Calculated properties

C15 TaCr2, Pb-on-Cr substitution (Pb_Cr), site fraction 1/16 / LAK (remark: doubtful: it includes the strain energy of another functional's geometry) / substitutional energy: 2.26 eV
V-Pd-Au compound V2Pd5Au (space group #139) / SevenNet-0 (machine-learned potential) (remark: not the ground state) / cell volume per atom: 15.3 Å³ per atom
C1 S3 Sc4 (space group #65) / revTPSS / N(E) within ~0.4 eV of EF: 0.320 states/eV per atom
ordered Sn0.4Si0.2Ge0.4 (space group #8) / PET-MAD-S 1.6 (machine-learned potential) / G_Hill: 30.97 GPa / isotropic Young's modulus in the Voigt–Reuss–Hill (VRH) scheme: 78.06 GPa / Poisson's ratio νH in the Hill approximation: 0.260 / Vickers hardness HV from an empirical formula: 4.676 GPa
yttrium chromate(V) (space group #141), (110) facet, film 5.0 angstroms in thickness / BLYP / net magnetic moment μ: 0.17 Bohr magnetons per atom
Cs2Al2P2O9 (space group P-1), neutral Al vacancy, 45-atom cell, from the pure elements / HSE06 (remark: doubtful: it includes the strain energy of another functional's geometry) / formation energy: 13.58 eV
Sr3MoO6 (strontium molybdenum oxide) (space group #148), neutral Sr interstitial (Sr_i), supercell size: 40 atoms, reference: pure elements / HSE06 / formation energy: 0.19 eV
Mg2 Pb3 S3 Se2 (space group #160), (11-20) facet, film 6.0 angstroms in thickness / MS2 / computed bandgap energy: 0.49 eV
half-Heusler TiRhSb (space group #216), Sc-on-Ti substitution (Sc_Ti), site fraction 1/8 / r²SCAN / computed width of the largest electronic gap close to EF: 0.787 eV / computed HOMO-LUMO gap: 0.000 eV
Cr-Ni compound Cr3Ni (space group #223), Zn-on-Ni substitution (Zn_Ni), site fraction 1/8 / MS0 / N(E) within ~0.4 eV of EF: 1.262 states/eV per atom
silver metaborate (space group #122) / LDA / electron effective mass m*: 0.51 m0
Mg4Zn3O7 (magnesium zinc oxide) (space group #139), Ag-on-Zn substitution (Ag_Zn) (site 2 of 2), with 6.67% silver / HSE06 (remark: doubtful: a hybrid seldom loses a moment, so this one has probably kept a false state from its start) / computed width of the largest electronic gap close to EF: 2.396 eV / computed HOMO-LUMO gap: 0.000 eV / total spin magnetic moment of the cell: 0.000 Bohr magnetons / highest spin magnetic moment among all atomic sites: 0.000 Bohr magnetons
CrRh2Te4 (chromium rhodium telluride) (space group #12), (001) facet, film 11.8 angstroms in thickness / LDA / N(E) within ~0.2 eV of EF: 0.816 states/eV per atom / spin polarization around the Fermi energy: 0.28 % / highest spin magnetic moment among all atomic sites: 2.327 Bohr magnetons
Co-Ni-Al compound Co2NiAl5 (space group #107) / SevenNet-0 (machine-learned potential) / formation energy from the elements: -0.47 eV/atom
LuRe2 (space group P63/mmc) / r²SCAN / cell volume per atom: 17.9 Å³ per atom
MgSc5Pt4 (space group P4/mmm), (101) surface, 9.8 Å film / r²SCAN / E_surf: 1.65 J m⁻²